First-principles data

Q: What does r2SCAN meta-GGA give for TaN [P-6m2, hexagonal] (WC-type, (0001)[1-100] shear under a constant hydrostatic pressure of 4 GPa, other stress components relaxed, stress and strain relative to the hydrostatic state)?
A: The enthalpy per atom relative to the unsheared state at a shear strain of 17.5% is 222.5 meV atom⁻¹, the enthalpy per atom relative to the unsheared state at a shear strain of 19.2% is 255.4 meV atom⁻¹ and the enthalpy per atom relative to the unsheared state at a shear strain of 21% is 286.6 meV atom⁻¹.